Formula  Space group  Functional  Remark  Result
C$_{6}$H$_{10}$N$_{2}$S$_{2}$  #15  r²SCAN+rVV10 shifted to the HSE06 gap  -  direct absorption edge (α = 1 μm⁻¹) 2.85 eV; calculated onset–gap separation (E$_{onset}$ − E$_{gap}$) 0.10 eV; direct absorption edge (α = 10 μm⁻¹) 3.40 eV; 589 nm absorption coefficient due to k-conserving transitions 0.00 per μm; η$_{max}$ of an ideal 0.5 μm thick solar cell (direct transitions only) 5.3 %
SrMg30CrO32  P4/mmm  r²SCAN+U  -  distance between the nearest chromium and oxygen atoms 1.96 Å; distance between the nearest magnesium and oxygen atoms 1.96 Å; distance between the nearest strontium and oxygen atoms 2.28 Å
Cr$_{3}$Rh$_{7}$  #12  r2SCAN meta-GGA  metallic, and in good metals electrons carry most of the heat  bulk-to-shear modulus ratio 1.62; P-wave velocity V$_{P}$ 6.16 km/s; v$_{t}$ 3.59 km/s; average sound speed v$_{avg}$ 3.98 km/s; Debye temp. 497 K; κ$_{L}$,min 1.3 W/(m·K)
VMnRu$_{2}$  #123  r²SCAN+SOC  -  MCA constant -1.29 MJ/m³; magnetic anisotropy energy (MAE) -0.44 meV per magnetic atom